Compound; Space group; Case; Theory; Remark; Result
BaSrNCl; R3m; (11-20) surface, 7.9 Å film; PBEsol; -; surface energy σ 0.54 J/m²
WHfSi; Pnma; Bi_Si, sublattice concentration 1/8; PBEsol; -; substitutional energy 3.79 eV
Ir6Mo5Ta; Pmm2; -; vdW-DF2; doubtful: it includes the strain energy of another functional's geometry; MoIr–TaIr mixing energy (Pmma endmembers as reference) -7.814 meV per atom
D022 NbPd3; I4/mmm; Cd substituting for Nb, 1 in 9; r2SCAN-L; doubtful: it includes the strain energy of another functional's geometry; substitutional energy 0.30 eV
Al3Ag4; R3m; neutral Ag_i, 28 atoms per supercell; HSE06; doubtful; electronic DOS in a window of about ±0.4 eV centered on the Fermi energy 0.213 states/eV per atom
CuRbCl3(100) slab; I4/mcm; 10.5 Å thick film; PET-OMat-S (machine-learned potential); -; surface energy σ 0.08 J/m²
Ge2Si13C; Cm; P_Si (site 13 of 13), sublattice concentration 1/39; HSE06; -; "computed largest energy gap near the Fermi level 0.422 eV; computed HOMO-LUMO gap 0.000 eV"
HfRuNiZn; Pmmm; Ti substituting for Hf, 25% Ti; r2SCAN; -; "unit-cell edge length a 3.332 Å; unit-cell edge length b 4.042 Å; cell parameter along the c axis 4.147 Å; average distance from the impurity site to the 12 nearest atoms 2.692 Å; change in average atomic volume -2.186 %"
ZnSrO2(11-20) slab; R-3m; 7.6 Å thick film; HSE06; -; conduction band minimum below the vacuum level 1.90 eV
Ni2Ti6N; C2/m; -; HSE06; doubtful: the k-mesh, or the interpolation on it, may be too coarse; electronic DOS in a window of about ±0.2 eV centered on the Fermi energy 0.521 states/eV per atom
CuIrO4; I41md; -; HISS; -; computed energy band gap 0.00 eV
HfNiAs2; -; film, in (001) orientation,, ca. 13 Å thick, in the ordered crystal's own setting, outermost As sites occupied by Sb; LDA; -; electronic DOS in a window of about ±0.2 eV centered on the Fermi energy 0.449 states/eV per atom